{"formula": "HfSnGe2O8", "sg": "Cm", "xc": "GGA-PBE", "average distance between Ge and its 6 nearest neighbours [Å]": 1.933}
{"formula": "SiGe3O8", "sg": "P2", "xc": "r²SCAN", "average distance between Ge and its 6 nearest neighbours [Å]": 1.891, "average distance between Si and its 6 nearest neighbours [Å]": 1.801}
{"formula": "HfZrGe2O8", "sg": "P2", "xc": "GGA-PBEsol", "average distance between Ge and its 6 nearest neighbours [Å]": 1.928}
{"formula": "Cd2Zn2SnGeO8", "sg": "Pmm2", "xc": "GGA-PBE", "average distance between Ge and its 6 nearest neighbours [Å]": 2.006}
{"formula": "Pd2Pt2SiGe3", "sg": "Pm", "xc": "GGA-PBEsol", "average distance between Ge and its 6 nearest neighbours [Å]": 2.571, "average distance between Si and its 6 nearest neighbours [Å]": 2.516}
{"formula": "Ge2BiSb3Te8", "sg": "Pm", "xc": "r²SCAN", "average distance between Ge and its 6 nearest neighbours [Å]": 2.997}
{"formula": "Sn3GeS5Se3", "sg": "P1", "xc": "GGA-PBEsol", "average distance between Ge and its 6 nearest neighbours [Å]": 2.505}
{"formula": "SnHf2GeO8", "sg": "P2", "xc": "r²SCAN", "average distance between Ge and its 6 nearest neighbours [Å]": 1.923, "average distance between Hf and its 6 nearest neighbours [Å]": 2.081}
{"formula": "HfSnSiGeO8", "sg": "Cm", "xc": "GGA-PBE", "average distance between Ge and its 6 nearest neighbours [Å]": 1.919, "average distance between Si and its 6 nearest neighbours [Å]": 1.841}